{"compound": "CaTiO3 (calcium titanate)", "space_group": "R3m", "method": "MACE-MPA-0 (machine-learned potential)", "ΔH_f [eV atom⁻¹]": -3.24, "experiment": "CaTiO3 (Pnma): formation enthalpy -1660.6 kJ/mol (298 K)"}
{"compound": "SbBN2", "space_group": "P-6m2", "method": "SevenNet-l3i5 (machine-learned potential)", "remark": "doubtful: it includes the strain energy of another functional's geometry", "ΔH_f [eV atom⁻¹]": 0.99}
{"compound": "GeGa2Te4", "space_group": "I-4m2", "method": "PBEsol", "ΔH_f [eV atom⁻¹]": -0.07}
{"compound": "TaVO5", "space_group": "I4mm", "method": "LDA", "remark": "doubtful: it includes the strain energy of another functional's geometry", "ΔH_f [eV atom⁻¹]": -2.66}
{"compound": "GeSc2Te4", "space_group": "Cmme", "method": "SevenNet-0 (machine-learned potential)", "ΔH_f [eV atom⁻¹]": -0.85}
{"compound": "MgCdSn2Se4", "space_group": "Cmmm", "method": "MACE-MPA-0 (machine-learned potential)", "ΔH_f [eV atom⁻¹]": -0.61}
{"compound": "Mg2MoN2F", "space_group": "P-6m2", "method": "PET-MAD-S 1.6 (machine-learned potential)", "ΔH_f [eV atom⁻¹]": -1.40}
{"compound": "PbZn4S5", "space_group": "I4/mmm", "method": "PET-OMat-S (machine-learned potential)", "ΔH_f [eV atom⁻¹]": -0.40}
{"compound": "RbTiSSe", "space_group": "Pmm2", "method": "LDA", "ΔH_f [eV atom⁻¹]": -1.06}
{"compound": "Ta2Nb2TiN5", "space_group": "C2/m", "method": "SevenNet-l3i5 (machine-learned potential)", "ΔH_f [eV atom⁻¹]": -1.11}
{"compound": "ordered ZnS0.75Se0.25", "space_group": "Pm", "method": "PBE", "ΔH_f [eV atom⁻¹]": -0.85}
{"compound": "AuGaGeSe4", "space_group": "I-4", "method": "PBE", "ΔH_f [eV atom⁻¹]": -0.32}
{"compound": "AlGaS3", "space_group": "R32", "method": "SCAN", "remark": "doubtful: it includes the strain energy of another functional's geometry", "ΔH_f [eV atom⁻¹]": -0.95}
{"compound": "Hf3TaNb2C6", "space_group": "P-3m1", "method": "PBE", "ΔH_f [eV atom⁻¹]": -0.84}
{"compound": "ordered PbS0.5Se0.5", "space_group": "P4/nmm", "method": "PBEsol", "ΔH_f [eV atom⁻¹]": -0.53}
{"compound": "Fe2PtPdNi4", "space_group": "Amm2", "method": "PET-OMat-S (machine-learned potential)", "ΔH_f [eV atom⁻¹]": -0.11}